MEAM (force field) predicts that PtCu4 (space group R-3m, No. 166) ((0001)-plane biaxial strain: +1.5%) has a V/N of 12.9 Å^3/atom. GFN1-xTB (tight binding) gives PdNi3Si4 (space group Pmc21, No. 26) (remark: doubtful: it relaxed to a cell whose proportions differ from the given one's by over 8%) a V/N of 14.4 Å^3/atom. SevenNet-l3i5 (machine-learned potential) predicts that ReMn5Pt2 (space group P4/mmm, No. 123) ((001)-plane biaxial strain: +1.5%) (remark: doubtful: it relaxed to a cell whose proportions differ from the given one's by over 8%) has a V/N of 13.8 Å^3/atom. rSCAN predicts that ordered Ga0.5Al0.5P (space group P-4m2, No. 115) ((001)-plane biaxial strain: +0.5%) has a V/N of 20.6 Å^3/atom.